{"compound": "B2S6SnTi", "space_group": "R-3", "system": "+1% equibiaxial strain in (0001), other strain components zero", "method": "PET-OMat-S (machine-learned potential)", "E_strained − E_unstrained [meV atom⁻¹]": 1.770, "mean biaxial stress (tension positive) [GPa]": 1.378}